DFT results

[PBEsol] Sc2Au2CuAg (space group I4/mmm): frequency of the lowest Γ-point optical mode (negative values denote imaginary frequencies) = 43.04 cm-1
[PET-MAD-S 1.6 (machine-learned potential)] Nb-W compound Nb3W (space group Fm-3m): aggregate compressional wave velocity VP = 4.034 km s⁻¹, aggregate shear-wave velocity VS = 1.623 km s⁻¹, θD from the mean sound velocity = 210.6 K